{"compound": "4H-SiC", "space_group": "P63mc", "system": "vanadium (V, which isn't a vacancy) on Si's site next to a vacancy of C, 4H polytype, charge +2, spin 1/2, on the hexagonal site of C and the quasi-cubic site of Si, about Cs symmetry, nucleus: V with 3 C at 1.93 to 2.06 Å, part of the defect and with the most spin", "method": "DD-PBE0 on HSE06 geometries", "remark": "not checked against measurements", "quadrupole coupling constant e²qQ/h for ⁵¹V [MHz]": 4.75}